Simulation summary

The band of the antisymmetric Hf-Cl stretch of Cl bonded to Hf (mixed with the skeletal bend at Si bonded to four O; 2 modes per cell) at the reacting site after the step Si-O-H* + HfCl4 → Si-O-HfCl3* + HCl (earlier: SiCl4 binds at O-H and loses Cl as HCl, then H2O replaces the grafted group's Cl with OH, releasing HCl (three times)) on (101) surface of α-cristobalite SiO2 with 4.9 Q³ silanols/nm² (1.6 nm² surface cell) was studied in DFT-PBEsol (remark: not checked against measurements; the product may have lower forms; less sure, as it couples to atoms that were held), where its IR intensity per cell with the field normal to the surface equals 6.3 km/mol.